Computed values

crystal, system, functional, shortest bond length from Mn to the ligand's phenolic O [Å], longest bond length from Mn to the ligand's phenolic O [Å], Mn–OH2 bond length [Å]
aqueous [Mn(C6H4O2)2(H2O)]²⁻, "distorted trigonal bipyramidal, sextet, ligand bound by 4 phenolic O; ligand, in any protonation state: catecholate", B3LYP-D4/C-PCM with no outer waters, 2.076, 2.156, 2.469